Calculated properties

Compound; Symmetry; Functional; Calculated energy gap [eV]
Pt15Mn; Pm-3m; DFT-PBEsol; 0.00